Calculated properties

Within DFT-PBEsol, PbSn4SeTe4 in I4/mmm is found to have an atomic volume of 30.5 Å^3/atom. Within DFT-HSE06, a (110) film of TaRh2Al (about 10 Å thick) is found to have a work function φ of 4.64 eV. Within DFT (LDA), the (11-20) surface of CuGaTe2 in P3m1 (6.4 Å film) is found to have a calculated lowest direct band-gap energy E_dir of 0.734 eV. In the lab, bulk CuGaTe2 (chalcopyrite, I-42d) shows a band gap of 1.23 eV. The (010) surface of AuSnSbTe3 in P21/m (8.6 Å film) was studied in DFT-r2SCAN (remark: doubtful: it includes the strain energy of another functional's geometry), where its surface energy σ equals 0.15 J/m^2. Within DFT-PBEsol, a (100) slab of B2 Co1 Mo2 (with a thickness of about 11 Å) is found to have a unit cell dimension a of 4.519 Å, a b of 7.048 Å, an average nearest-neighbor distance of 2.052 Å and a thickness d from the bottommost to the topmost atom of 9.329 Å. Within DFT-HSE06, a neutral O interstitial (Oᵢ) in rhombohedral O2 Sc1 Y1 in R-3m (pure-element reservoirs, 28-atom supercell) (remark: doubtful: it includes the strain energy of another functional's geometry) is found to have a defect formation enthalpy ΔH_f of -6.02 eV. Within DFT-r2SCAN, rhombohedral Co1 Fe6 Ni1 in R-3m is found to have a DOS within ~0.4 eV of E_F of 0.463 states/eV per atom, a spin polarization P close to the Fermi level of -39.01 % and a largest local magnetic moment (spin contribution) of 2.985 Bohr magnetons. Substitutional Cu on the Mg site (CuMg) in tetragonal In1 Mg1 Ni2 in P4/mmm (1/8 substitution) was studied in BEEF-vdW, where its DOS within ~0.4 eV of E_F equals 0.574 states/eV per atom. Substitutional Au on the Mo site (AuMo) in wolframite-type ZnMoO₄ (1/4 substitution) was studied in DD-RSH-CAM, where its calculated width of the largest electronic gap close to E_F equals 1.431 eV, its calculated gap between the highest occupied and lowest unoccupied levels equals 1.127 eV, its total spin moment m_s of the cell equals 1 Bohr magnetons and its largest local magnetic moment (spin contribution) equals 0.503 Bohr magnetons. Measurements on undoped ZnMoO4 (wolframite, P2/c) find a band gap of 3.22 eV. monoclinic Ca5 In2 in C2/c was studied in DFT-r2SCAN, where its b equals 16.10 Å and its lattice parameter c equals 7.244 Å. Within DFT-HSE06, a neutral Si vacancy (VSi) (site 7 of 10) in rhombohedral Ge1 Si10 Sn3 in R3m (42 atoms/cell) is found to have a calculated gap between the highest occupied and lowest unoccupied levels of 0.000 eV, a total spin moment m_s of the cell of 0.000 Bohr magnetons and a largest local magnetic moment (spin contribution) of 0.016 Bohr magnetons. Within DFT (LDA), monoclinic Br2 S2 Zr1 in C2/m (remark: doubtful: it includes the strain energy of another functional's geometry) is found to have a ΔH_f of -1.58 eV/atom.